Computed values

Q: What does ωB97M-V//ωB97X-D3(BJ) give for gaseous Mo(CNMe) (name: (methyl isocyanide)molybdenum) (remark: spin-contaminated)?
A: The Mo 5s character of the excess-electron orbital in the relaxed anion is 81 %, the Mo 4d character of the excess-electron orbital in the relaxed anion is 5 %, the excess-electron MO fraction outside the free atoms' occupied AO shells (optimized anion) is 12 % and the root-mean-square radius of the excess electron's orbital at the optimized anion geometry is 2.7 Å.

Q: What does ωB97M-V//ωB97X-D3(BJ) give for gaseous Mo(PMe3)2 (name: bis(trimethylphosphine)molybdenum) (remark: a ground state's spin is unsure; more diffuse functions might bind the anion more; the ion is at best metastable)?
A: The Mo 5s character of the excess-electron orbital in the relaxed anion is 47 %, the Mo 4d character of the excess-electron orbital in the relaxed anion is 12 %, the P 3p character of the excess-electron orbital in the relaxed anion is 8 %, the P 3s character of the excess-electron orbital in the relaxed anion is 6 %, the excess-electron MO fraction outside the free atoms' occupied AO shells (optimized anion) is 25 % and the root-mean-square radius of the excess electron's orbital at the optimized anion geometry is 3.0 Å.

Task: estimate the ωB97M-V//ωB97X-D3(BJ) result for gaseous Mo(iPrCp) (name: (isopropylcyclopentadienyl)molybdenum).
Answer: Mo 5s character of the excess-electron orbital in the relaxed anion 73 %, Mo 4d character of the excess-electron orbital in the relaxed anion 13 %, excess-electron MO fraction outside the free atoms' occupied AO shells (optimized anion) 9 % and root-mean-square radius of the excess electron's orbital at the optimized anion geometry 2.4 Å

Q: What does ωB97M-V//ωB97X-D3(BJ) give for gaseous Mo(NtBu)Cl (name: (tert-butylimido)chloromolybdenum)?
A: The Mo 5s character of the excess-electron orbital in the relaxed anion is 60 %, the Mo 4d character of the excess-electron orbital in the relaxed anion is 36 % and the root-mean-square radius of the excess electron's orbital at the optimized anion geometry is 2.1 Å.

Q: What does ωB97M-V//ωB97X-D3(BJ) give for gaseous Mo(CO)3(NH3) (name: amminetricarbonylmolybdenum)?
A: The Mo 5s character of the excess-electron orbital in the relaxed anion is 30 %, the Mo 4d character of the excess-electron orbital in the relaxed anion is 13 %, the C 2p character of the excess-electron orbital in the relaxed anion is 8 %, the C 2s character of the excess-electron orbital in the relaxed anion is 6 %, the excess-electron MO fraction outside the free atoms' occupied AO shells (optimized anion) is 34 % and the root-mean-square radius of the excess electron's orbital at the optimized anion geometry is 3.0 Å.

Task: estimate the ωB97M-V//ωB97X-D3(BJ) result for gaseous MoF (name: molybdenum monofluoride) (remark: a ground state's spin is unsure).
Answer: Mo 5s character of the excess-electron orbital in the relaxed anion 86 %, excess-electron MO fraction outside the free atoms' occupied AO shells (optimized anion) 10 % and root-mean-square radius of the excess electron's orbital at the optimized anion geometry 2.7 Å

Task: estimate the ωB97M-V//ωB97X-D3(BJ) result for gaseous Mo(OMe) (name: methoxomolybdenum).
Answer: Mo 5s character of the excess-electron orbital in the relaxed anion 86 %, excess-electron MO fraction outside the free atoms' occupied AO shells (optimized anion) 10 % and root-mean-square radius of the excess electron's orbital at the optimized anion geometry 2.8 Å

Q: What does ωB97M-V//ωB97X-D3(BJ) give for gaseous MoO(Me-amd) (name: (N,N'-dimethylacetamidinato)oxomolybdenum) (remark: a ground state's spin is unsure)?
A: The Mo 5s character of the excess-electron orbital in the relaxed anion is 52 %, the Mo 4d character of the excess-electron orbital in the relaxed anion is 24 %, the O 2p character of the excess-electron orbital in the relaxed anion is 7 %, the excess-electron MO fraction outside the free atoms' occupied AO shells (optimized anion) is 13 % and the root-mean-square radius of the excess electron's orbital at the optimized anion geometry is 2.8 Å.

Q: What does ωB97M-V//ωB97X-D3(BJ) give for gaseous Mo(cod) (name: (1,5-cyclooctadiene)molybdenum) (remark: a ground state's spin is unsure; spin-contaminated)?
A: The Mo 5s character of the excess-electron orbital in the relaxed anion is 53 %, the Mo 4d character of the excess-electron orbital in the relaxed anion is 22 %, the excess-electron MO fraction outside the free atoms' occupied AO shells (optimized anion) is 19 % and the root-mean-square radius of the excess electron's orbital at the optimized anion geometry is 2.7 Å.

Task: estimate the ωB97M-V//ωB97X-D3(BJ) result for gaseous Mo(CO)(CNMe) (name: carbonyl(methyl isocyanide)molybdenum).
Answer: Mo 5s character of the excess-electron orbital in the relaxed anion 56 %, Mo 4d character of the excess-electron orbital in the relaxed anion 34 %, excess-electron MO fraction outside the free atoms' occupied AO shells (optimized anion) 7 % and root-mean-square radius of the excess electron's orbital at the optimized anion geometry 2.1 Å

Q: What does ωB97M-V//ωB97X-D3(BJ) give for gaseous Mo(C6H6) (name: (benzene)molybdenum)?
A: The Mo 5s character of the excess-electron orbital in the relaxed anion is 74 %, the excess-electron MO fraction outside the free atoms' occupied AO shells (optimized anion) is 23 % and the root-mean-square radius of the excess electron's orbital at the optimized anion geometry is 3.1 Å.

Task: estimate the ωB97M-V//ωB97X-D3(BJ) result for gaseous Mo(PhEt) (name: (ethylbenzene)molybdenum).
Answer: Mo 5s character of the excess-electron orbital in the relaxed anion 75 %, excess-electron MO fraction outside the free atoms' occupied AO shells (optimized anion) 21 % and root-mean-square radius of the excess electron's orbital at the optimized anion geometry 3.0 Å